{"compound": "TiAg2", "space_group": "P4/nmm", "method": "GGA-PBEsol", "DOS within ~0.2 eV of E_F [states/eV per atom]": 0.536, "unscreened plasma energy averaged over polarisation directions [eV]": 4.937, "Drude plasma frequency for light polarized in the basal plane [eV]": 4.944, "Drude plasma energy ħω_p along the c axis [eV]": 4.922, "(ρλ)_avg over directions [10⁻¹⁶ Ω m²]": 12.21, "resistivity–mean free path product in the basal plane [10⁻¹⁶ Ω m²]": 13.70}
{"compound": "In4GaAsSb4", "space_group": "R3m", "system": "at 1.5 GPa", "method": "r²SCAN", "DOS within ~0.2 eV of E_F [states/eV per atom]": 0.032}